Simulation summary

Ag_Ni substitution at the Σ3 (112)[1-10] STGB in CsCl-type NiAl, segregant areal density 1.24 nm^-2
functional: RPBE
remark: not checked against measurements
segregation energy from the same sort of site in bulk NiAl (negative if bound) (most stable site): -0.30 eV